DD-RSH-CAM predicts that Rh_Mo in molybdenite (molybdenum disulfide) (space group P6₃/mmc) has a nearest-neighbour Rh–S distance, charge state +1 of 2.32 Å, a magnitude of the Rh displacement from its lattice site for defect charge +1 of 0.27 Å, a nearest-neighbour Rh–S distance, charge state 0 of 2.26 Å, a magnitude of the Rh displacement from its lattice site for defect charge 0 of 0.48 Å, a nearest-neighbour Rh–S distance, charge state -1 of 2.27 Å and a magnitude of the Rh displacement from its lattice site for defect charge -1 of 0.55 Å.